First-principles data

crystal	space group	theory	remark	result
monoclinic InSbSe3	P21/m	vdW-DF-cx	doubtful: it includes the strain energy of another functional's geometry	formation energy from the elements -0.38 eV atom⁻¹
tetragonal NbO4Rb3	I4/mmm	r²SCAN	without LO-TO splitting	maximum zone-center phonon frequency (no LO-TO splitting) 782 cm^-1